First-principles data

BaNbAs [P4/nmm, No. 129]; BEEF-vdW; density of states within about 0.4 eV of the Fermi level: 0.470 states/eV per atom
RuB [P-6m2, No. 187], point defect Sb(Ru), site fraction 1/18; DFT-HSE06; density of states within about 0.4 eV of the Fermi level: 0.206 states/eV per atom
BaAgO2 [P4/mmm]; v2-sregTM; density of states within about 0.4 eV of the Fermi level: 0.187 states/eV per atom
HfTa4Nb2C7 [P-1, No. 2]; DFT-PBEsol; density of states within about 0.4 eV of the Fermi level: 0.302 states/eV per atom